one-shot HSE06 on r2SCAN+rVV10 orbitals and geometries gives a free-standing (110) slab of polar orthorhombic (Pca21) ZrO2 with 8 cation layers (top and bottom surfaces each with 3 adsorbed H2O per 37 Å² cell, polar direction c) (remark: not checked against measurements; sensitive to the arrangement of H; the k-mesh can miss a band edge) an ionization energy averaged over both surfaces of 6.67 eV, an electron affinity referenced to the mean vacuum level of the two surfaces of 0.91 eV and a calculated band gap (counting any surface states) of 5.8 eV.

r2SCAN+rVV10 predicts that an M-phase (P21/c) Hf0.5Zr0.5O2 (100) film with 6 layers of metal ions and vacuum on both sides (alternating Hf and Zr planes, 1 × (2 N substituted for 3 O) per 27 Å² cell on each surface) (remark: the same calculation in HSE06 missed its lab check; the k-mesh can miss a band edge) has an ionisation potential from the bulk valence band maximum averaged over the two faces of 5.95 eV.